single Sn adatom at a densely packed step edge of Ni(100) / transition-state theory on RPBE (remark: the same calculation in r2SCAN+rVV10 missed its lab check on barriers) / intralayer hop rate per path on the terrace, 25 °C 49000 s⁻¹ / intralayer hop rate per path on the terrace, 100 °C 1.7e+06 s⁻¹ / intralayer hop rate per path on the terrace, 250 °C 9.2e+07 s⁻¹ / intralayer hop rate per path on the terrace, 400 °C 8.6e+08 s⁻¹